Within RPBE on rescaled r2SCAN geometries, one Br atom captured by the N monovacancy in hafnium nitride [Fm$\bar{3}$m] (remark: not checked against measurements; the small cell strains the interstitial, raising its energy) is found to have a log10 of the vacancies per host atom needed to trap half of the Br (100 °C) of -70.3, a log10 of the vacancies per host atom needed to trap half of the Br (400 °C) of -38.7 and a log10 of the vacancies per host atom needed to trap half of the Br (800 °C) of -24.1.